Calculated properties

When the (10-10) W<sub>2</sub>Ta surface in P-3m1 (15.8 Å film) is calculated with r2SCAN (remark: doubtful: it includes the strain energy of another functional's geometry), the E<sub>surf</sub> is 3.6 J m-2. We ran revPBE on the (100) surface of Pd2GeSi in Pmn21 (3.5 Å film) (remark: doubtful: it includes the strain energy of another functional's geometry) and found that its E<sub>surf</sub> is 1.1 J m-2. When the (100) Ag<sub>2</sub>CuSn surface in Pmn2<sub>1</sub> (4.6 Å film) is calculated with PET-OMat-S (machine-learned potential), the E<sub>surf</sub> is 0.6 J m-2. We ran MACE-MPA-0 (machine-learned potential) on the (11-20) La<sub>2</sub>FeAlO<sub>6</sub> surface in R-3 (11.1 Å film) (remark: not the ground state) and found that its E<sub>surf</sub> is 0.9 J m-2. We ran PBE on the (11-20) surface of BAlP2 in R3m (3.5 Å film) (remark: doubtful: it includes the strain energy of another functional's geometry) and found that its E<sub>surf</sub> is 0.5 J m-2. We ran PBE on the (11-20) Ni<sub>4</sub>InSb surface in P-6m2 (8.4 Å film) (remark: doubtful: it includes the strain energy of another functional's geometry) and found that its E<sub>surf</sub> is 0.8 J m-2. When the (001) surface of ZrTiO4 in P2/c (5.2 Å film) is calculated with LDA (remark: doubtful: it includes the strain energy of another functional's geometry), the E<sub>surf</sub> is 1.3 J m-2. We ran MACE-MPA-0 (machine-learned potential) on the (100) ZrCoH<sub>3</sub> surface in Cmcm (5.3 Å film) and found that its E<sub>surf</sub> is 1.7 J m-2. When the (100) ordered Sn<sub>0.5</sub>Ge<sub>0.5</sub>O<sub>2</sub> surface in Cmmm (9.8 Å film) is calculated with PET-OMAD-S (machine-learned potential), the E<sub>surf</sub> is 1.2 J m-2. When the (111) L12 AgPt<sub>3</sub> surface in Pm-3m (9.1 Å film) is calculated with PBE (remark: doubtful: it includes the strain energy of another functional's geometry), the E<sub>surf</sub> is 1.2 J m-2. We ran rev-vdW-DF2 on the (100) TiW surface in Cmmm (11.0 Å film) (remark: doubtful: it includes the strain energy of another functional's geometry) and found that its E<sub>surf</sub> is 2.9 J m-2. When the (001) TiN surface (12.7 Å film) is calculated with PET-MAD-S 1.6 (machine-learned potential), the E<sub>surf</sub> is 1.3 J m-2. When the (110) surface of ThSi2-type BaGe2 in I41/amd (5.0 Å film) is calculated with PW91 (remark: doubtful: it includes the strain energy of another functional's geometry), the E<sub>surf</sub> is 0.4 J m-2. When the (001) Co<sub>3</sub>Ni<sub>2</sub> surface in C2/m (7.7 Å film) is calculated with r2SCAN (remark: doubtful: it includes the strain energy of another functional's geometry), the E<sub>surf</sub> is 2.8 J m-2. We ran PBE+rVV10L on the (11-20) WC-type MoN surface in P-6m2 (7.2 Å film) (remark: doubtful: it includes the strain energy of another functional's geometry) and found that its E<sub>surf</sub> is 2.3 J m-2. When the (100) PdPtGe<sub>2</sub> surface in Pmn2<sub>1</sub> (7.3 Å film) is calculated with PBE (remark: doubtful: it includes the strain energy of another functional's geometry), the E<sub>surf</sub> is 1.1 J m-2. When the (010) Ga<sub>3</sub>NPAs surface in Cm (7.3 Å film) is calculated with vdW-DF-cx (remark: doubtful: it includes the strain energy of another functional's geometry), the E<sub>surf</sub> is 0.8 J m-2. We ran PET-OMAD-S (machine-learned potential) on the (100) surface of Ga6P3Sb2As in C2 (12.3 Å film) and found that its E<sub>surf</sub> is 0.6 J m-2. We ran RPBE on the (010) ScNb<sub>2</sub>VB<sub>4</sub> surface in Amm2 (8.3 Å film) (remark: doubtful: it includes the strain energy of another functional's geometry) and found that its E<sub>surf</sub> is 3.1 J m-2. When the (11-20) WC-type NbN surface in P-6m2 (4.4 Å film) is calculated with PBE (remark: doubtful: it includes the strain energy of another functional's geometry), the E<sub>surf</sub> is 2.9 J m-2. When the (11-20) ordered Sc<sub>0.5</sub>Al<sub>0.5</sub>N surface in P3m1 (10.0 Å film) is calculated with PBEsol (remark: doubtful: it includes the strain energy of another functional's geometry), the E<sub>surf</sub> is 1.5 J m-2. We ran r2SCAN on the (001) NaMgF<sub>3</sub> surface in Pnma (10.7 Å film) and found that its E<sub>surf</sub> is 0.8 J m-2. When the (110) surface of vacancy-ordered double perovskite Cs2PtBr6 in Fm-3m (7.8 Å film) is calculated with PBE, the E<sub>surf</sub> is 0.1 J m-2. We ran AM05 on the (110) CuSn<sub>4</sub> surface in Ccce (8.5 Å film) (remark: doubtful: it includes the strain energy of another functional's geometry) and found that its E<sub>surf</sub> is 0.5 J m-2. We ran MACE-MPA-0 (machine-learned potential) on the (100) surface of MnP-type WP in Pnma (11.4 Å film) and found that its E<sub>surf</sub> is 2.3 J m-2. We ran LDA on the (10-11) NiAl surface in P6/mmm (7.6 Å film) and found that its E<sub>surf</sub> is 2.6 J m-2. When the (11-20) Ni<sub>2</sub>H surface in R-3m (6.4 Å film) is calculated with MACE-MPA-0 (machine-learned potential), the E<sub>surf</sub> is 3.0 J m-2. We ran r2SCAN on the (0001) Mn<sub>3</sub>Pt surface in P6<sub>3</sub>/mmc (7.9 Å film) (remark: doubtful) and found that its E<sub>surf</sub> is 2.7 J m-2. When the (010) CoNiAlAs surface in Pmc2<sub>1</sub> (5.7 Å film) is calculated with MACE-MPA-0 (machine-learned potential), the E<sub>surf</sub> is 1.7 J m-2. When the (11-20) HfNbCN surface in R3m (7.9 Å film) is calculated with r2SCAN (remark: doubtful: it includes the strain energy of another functional's geometry), the E<sub>surf</sub> is 3.1 J m-2. As measured, CdO (Fm-3m) has a mean surface energy of 0.5 J/m² (rough surface enthalpy from heat of dissolution of powder, heat of solution calorimetry). We ran RPBE on the (001) rock-salt CdO surface (7.1 Å film) and found that its E<sub>surf</sub> is 0.5 J m-2. When the (10-10) NiCu<sub>2</sub>Al<sub>3</sub> surface in P-3m1 (10.7 Å film) is calculated with EAM (force field), the E<sub>surf</sub> is 1.3 J m-2.